Computed values

A (11-20)-oriented surface of FePd₃ intermetallic (R-3m) (slab thickness = 6.8 Å) was studied in r2SCAN+rVV10, where its vacuum work function equals 4.58 eV.
A (100)-oriented surface of Fe₄Pt₃Pd₂ intermetallic (C2/m) (slab thickness = 8.0 Å) was studied in GGA-PBEsol, where its vacuum work function equals 4.72 eV.
The (100) surface of Co4Cu (I4/m) (8.2 Å film) was studied in r2SCAN meta-GGA, where its vacuum work function equals 4.13 eV.
Within r2SCAN-L, a (100) film of TiNb2Ga2 (about 14 Å thick (on the ordered crystal's own axes)) (remark: doubtful: the cells may be in different spin or electronic states, so their differences needn't come from the stated change) is found to have a vacuum work function of 3.87 eV.
A (100)-oriented surface of Ru₃Rh intermetallic (Imm2) (slab thickness = 6.7 Å) was studied in HSE06 hybrid DFT, where its vacuum work function equals 4.53 eV.
A (100)-oriented surface of lanthanum nickel silver silicide (LaNiAgSi₂) (P4/nmm) (slab thickness = 6.3 Å) was studied in HISS, where its vacuum work function equals 3.90 eV.
The (100) surface of YPt3As (I4mm) (8.0 Å film) was studied in r2SCAN meta-GGA, where its vacuum work function equals 3.98 eV.
Within GGA-PBEsol, a (110)-oriented surface of vanadium selenide (V₅Se₄) (I4/m) (slab thickness = 19.5 Å) is found to have a vacuum work function of 3.73 eV.
The (10-10) surface of BaIrGa2 (R-3m) (12.3 Å film) was studied in DFT-LDA, where its vacuum work function equals 2.97 eV.
A (010)-oriented surface of zirconium chromium nitride (Zr₂CrN₃) (Immm) (slab thickness = 6.7 Å) was studied in HSE06 hybrid DFT (remark: doubtful), where its vacuum work function equals 2.94 eV.
Within DFT-LDA, a (111) film of VRu3 (about 9 Å thick) is found to have a vacuum work function of 5.05 eV.
The (001) surface of Ba3Ag2Sn2 (C2/m) (7.8 Å film) was studied in HSE06 hybrid DFT, where its vacuum work function equals 2.55 eV.